{"formula": "In2AlSbAs2", "sg": "Imm2", "case": "at the lattice parameters of In2GaSbAs2", "xc": "DFT (PBEsol)", "frequency of the lowest Γ-point optical mode (negative values denote imaginary frequencies) [cm^-1]": 48.86}
{"formula": "HfTi2MoN4", "sg": "P4/mmm", "xc": "MACE-MPA-0 (machine-learned potential)", "frequency of the lowest Γ-point optical mode (negative values denote imaginary frequencies) [cm^-1]": 85.12}
{"formula": "Co3RuGeSi3", "sg": "R3", "xc": "SevenNet-l3i5 (machine-learned potential)", "frequency of the lowest Γ-point optical mode (negative values denote imaginary frequencies) [cm^-1]": 128.0}
{"formula": "Janus SnSSe", "sg": "P3m1", "case": "-1.5% (0001) biaxial strain", "xc": "DFT (LDA)", "frequency of the lowest Γ-point optical mode (negative values denote imaginary frequencies) [cm^-1]": 150.3}
{"formula": "SnGeSeTe", "sg": "R3m", "xc": "rVV10", "frequency of the lowest Γ-point optical mode (negative values denote imaginary frequencies) [cm^-1]": 57.85}
{"formula": "LaYAl2S6", "sg": "R32", "xc": "DFT (PBEsol)", "frequency of the lowest Γ-point optical mode (negative values denote imaginary frequencies) [cm^-1]": -106.7}
{"formula": "BaPbGe2O6", "sg": "P4/mmm", "xc": "MACE-MPA-0 (machine-learned potential)", "frequency of the lowest Γ-point optical mode (negative values denote imaginary frequencies) [cm^-1]": 36.31}
{"formula": "YTaO4", "sg": "P-4m2", "xc": "DFT (PBE)", "frequency of the lowest Γ-point optical mode (negative values denote imaginary frequencies) [cm^-1]": -170.4}
{"formula": "ordered AlP0.8As0.2", "sg": "Imm2", "case": "ε_[100] = -3%, uniaxial", "xc": "DFT (PBEsol)", "frequency of the lowest Γ-point optical mode (negative values denote imaginary frequencies) [cm^-1]": 82.70}
{"formula": "CsNC", "sg": "Amm2", "case": "at the lattice parameters of CsNO", "xc": "DFT (LDA)", "frequency of the lowest Γ-point optical mode (negative values denote imaginary frequencies) [cm^-1]": 134.1}
{"formula": "NiZnSn2", "sg": "P-3m1", "xc": "PET-OMat-S (machine-learned potential)", "frequency of the lowest Γ-point optical mode (negative values denote imaginary frequencies) [cm^-1]": 98.96}
{"formula": "ordered Ga0.5Al0.5P", "sg": "P3m1", "xc": "DFT (LDA)", "frequency of the lowest Γ-point optical mode (negative values denote imaginary frequencies) [cm^-1]": 86.62, "direction-averaged optical dielectric constant": 9.448}
{"formula": "MgLu2O4", "sg": "I4/mmm", "xc": "SevenNet-l3i5 (machine-learned potential)", "frequency of the lowest Γ-point optical mode (negative values denote imaginary frequencies) [cm^-1]": -149.0}
{"formula": "KLaHf2O6", "sg": "P4/mmm", "case": "at 3 GPa", "xc": "PBEsol+D3(BJ)-ATM", "frequency of the lowest Γ-point optical mode (negative values denote imaginary frequencies) [cm^-1]": -42.40}
{"formula": "Ti5CoAl10", "sg": "P4mm", "xc": "PET-OMat-S (machine-learned potential)", "frequency of the lowest Γ-point optical mode (negative values denote imaginary frequencies) [cm^-1]": 90.41}
{"formula": "cubic BP", "case": "ε_[111] = -1.5%, uniaxial", "xc": "PBE+D3(BJ)", "frequency of the lowest Γ-point optical mode (negative values denote imaginary frequencies) [cm^-1]": 825.7, "direction-averaged optical dielectric constant": 9.187, "measured": "unstrained BP (F-43m): electronic permittivity 7.8 (300 K)"}
{"formula": "MoTe2", "case": "sheet", "xc": "DFT (PBE)", "frequency of the lowest Γ-point optical mode (negative values denote imaginary frequencies) [cm^-1]": 110.9}
{"formula": "KScO2", "sg": "R-3m", "case": "+0.8% (0001) biaxial strain", "xc": "DFT (PBE)", "frequency of the lowest Γ-point optical mode (negative values denote imaginary frequencies) [cm^-1]": 117.7}
{"formula": "pyrochlore Y2Hf2O7", "sg": "Fd-3m", "case": "at 16 GPa", "xc": "DFT (PBEsol)", "frequency of the lowest Γ-point optical mode (negative values denote imaginary frequencies) [cm^-1]": 76.77}
{"formula": "Au3Zn", "sg": "Pm-3m", "xc": "SevenNet-l3i5 (machine-learned potential)", "frequency of the lowest Γ-point optical mode (negative values denote imaginary frequencies) [cm^-1]": 46.92}
{"formula": "MnFe3Ni12", "sg": "P4/mmm", "xc": "SevenNet-0 (machine-learned potential)", "frequency of the lowest Γ-point optical mode (negative values denote imaginary frequencies) [cm^-1]": 66.86}
{"formula": "GeS2", "case": "freestanding sheet, biaxial in-plane strain ε = +1.6%", "xc": "SCAN", "remark": "doubtful: the result may have an error that comes from the set-up or the analysis", "frequency of the lowest Γ-point optical mode (negative values denote imaginary frequencies) [cm^-1]": 181.9}
{"formula": "ordered Ba0.5Ca0.5Ga2", "sg": "Pmmm", "xc": "DFT (PBE)", "frequency of the lowest Γ-point optical mode (negative values denote imaginary frequencies) [cm^-1]": 56.20}
{"formula": "alpha-quartz SiO2", "sg": "P3121", "case": "P = 20 GPa", "xc": "DFT (PBE)", "frequency of the lowest Γ-point optical mode (negative values denote imaginary frequencies) [cm^-1]": 166.5}